Simulation summary

With PBEsol + SOC, we obtain for Cu₂Pt₃Ba (P6/mmm, No. 191) a superconducting T_c for a Coulomb pseudopotential of 0.10 of 0.00 K and a superconducting T_c for a Coulomb pseudopotential of 0.16 of 0.00 K.
Calculations on Sc₃YO₆ (P2₁/m, No. 11) with r²SCAN yield a √⟨u_a²⟩ of O at 298 K of 0.072 Å, a u_rms(O) along b at 298 K of 0.070 Å and a u_rms of O along c at 298 K of 0.068 Å.
Calculations on Ca₃WO₆ (tricalcium tungstate) (P2₁/c, No. 14) (evaluated at temperature T = 300 K) with r²SCAN yield a median phonon MFP for thermal transport of 18 nm, a thermal-conductivity-weighted median phonon group velocity of 3.1 km/s and a median τ_ph (heat carriers) of 4.4 ps.
With r²SCAN, we obtain for Ga₂Bi₂BaO₇ (C2, No. 5) (evaluated at temperature T = 600 K) a cutoff frequency for 50% of the phonon heat transport of 33 cm^-1 and a cutoff frequency for 90% of the phonon heat transport of 197 cm^-1.
With r²SCAN, we obtain for GaCdAsS (R3m, No. 160) (evaluated at temperature T = 300 K) an a-axis κ_ph within one 100 nm crystallite of 7.4 W m⁻¹ K⁻¹, a lattice thermal conductivity along the b axis within a single 100 nm grain of 7.4 W m⁻¹ K⁻¹ and an intragranular κ_lat along the c axis (grain size 100 nm) of 4.8 W m⁻¹ K⁻¹.
With r²SCAN, we obtain for Ir₂CaP₂ (P3₂21, No. 154) (evaluated at temperature T = 600 K) a median phonon MFP for thermal transport of 25 nm, a thermal-conductivity-weighted median phonon group velocity of 2.2 km/s and a median τ_ph (heat carriers) of 9.7 ps.
Calculations on Pm₂O₃ (promethium sesquioxide) (Ia-3, No. 206) with r²SCAN yield an ion-clamped dielectric constant of 3.95, an ionic contribution to the dielectric constant of 10.2, a refractive index of 1.99, an optical anisotropy Δn of 0.000, a sub-bandgap reflectance of 0.109 and an electronic polarizability α_e of 9.94 Å³ per formula unit.
Calculations on AlGeTe (R-3m, No. 166) (evaluated at temperature T = 300 K) with r2SCAN+rVV10 yield a median group velocity of heat-carrying phonons along the direction of highest thermal conductivity of 1.6 km/s and a median relaxation time of heat-carrying phonons along the highest-κ direction of 49 ps.
Calculations on MgHgSe2 (Pmn21) with HSE06 + SOC yield a S_undoped(900 K) of -451 μV/K.
With r²SCAN, we obtain for rock-salt zinc monoxide a bandgap temperature coefficient dE_g/dT at 300 K of -0.63 meV/K, a zero-point renormalisation (ZPR) of E_g of -339 meV, a total bandgap shift (zero-point + thermal) at 300 K of -436 meV, a change in band gap from 0 to 300 K of -97 meV and an average electronic dielectric constant of 4.80. In the lab, ZnO (wurtzite, P63mc) shows an electronic permittivity of 3.75.
With r2SCAN+rVV10, we obtain for SnHPO₃ (stannous phosphite) (Cc, No. 9) a shortest H–P distance of 1.40 Å, a shortest P–O distance of 1.52 Å and a shortest Sn–O distance of 2.13 Å.
Calculations on CrZn₃N₄ (Pmn2₁, No. 31) with r²SCAN yield a cell volume per atom of 11.3 Å3/atom.